With r2SCAN, we obtain for the (001) face of IrSiTa in #62 (t_film = 3.6 Å) a workfunction of 4.22 eV.
With r2SCAN+rVV10, we obtain for the (11-20) surface of Ni2Cu2Al3 in R3m (4.0 Å film) (remark: doubtful: it includes the strain energy of another functional's geometry) a specific surface energy of 1.81 J m-2.
Calculations on the (001) face of AlFe₂ in #141 (t_film = 22.3 Å) with MEAM (force field) yield a specific surface energy of 1.82 J m-2.
Calculations on a neutral Mg vacancy (site 2 of 3) in Mg5Zn3O8 in P2/m (32-atom cell, from the pure elements) with MS0 (remark: doubtful: it includes the strain energy of another functional's geometry) yield an E_f of 8.29 eV.
Calculations on a neutral Li-on-La antisite defect in La₂LiO₆Ru in #14 (pure-element reservoirs, 40-atom supercell) with PBEsol (remark: not the ground state) yield an E_f of 6.38 eV.
With r2SCAN, we obtain for the (010) surface of PbCd2SeTe2 in Cm (4.5 Å film) a calculated lowest direct bandgap of 2.198 eV.
Calculations on Si-site Ru in stannite Cu₂HgSiTe₄ in #121 (1 in every 5 substituted) with r2SCAN yield a ΔE_sub of 0.90 eV.
Calculations on a nanosheet of ordered ZrS₁.₇₅Se₀.₂₅ in #8 (2 layers thick) with TASK yield an orientationally averaged effective hole mass (harmonic average) of 0.300 m0.
With HISS+SOC, we obtain for Ti substituting for V in TaNb2VN4 in P-6m2 (1 in 4) a DOS near EF (about ±0.4 eV) of 0.190 states/eV per atom.
Calculations on I-site Br in AuI in #70 (1 in every 16 substituted) with LDA (remark: doubtful: it includes the strain energy of another functional's geometry) yield a ΔE_sub of -0.08 eV.
With PBEsol, we obtain for BaGaSnSb3 in P21/m a bulk modulus B0 of 28 GPa.
Measurements on AgInTe2 (I-42d) find a formation enthalpy of -123 kJ/mol, or -0.3187 eV/atom. With LDA, we obtain for AgInTe₂ in #4 (remark: doubtful: it includes the strain energy of another functional's geometry) an E_form of -0.06 eV/atom.
With r2SCAN+rVV10, we obtain for a neutral interstitial O atom in Ag₂F₆Ir in #162 (pure-element reservoirs, 27-atom supercell) (remark: doubtful: it includes the strain energy of another functional's geometry) an E_f of -0.41 eV.
Calculations on the (010) face of MgSe₂TeZn₂ in #8 (t_film = 6.2 Å) with r2SCAN yield a conduction band minimum below the vacuum level of 3.33 eV.
With HISS, we obtain for Ag₆Au₃Ni₂Rh in #65 a volume of 16.1 Å³/atom.
Calculations on a neutral Ir-site vacancy (site 1 of 2) in Al₁₆Ir₇Ti₆ in #225 (pure-element reservoirs, 29-atom supercell) with HSE06 (remark: doubtful: it includes the strain energy of another functional's geometry) yield an E_f of 3.06 eV.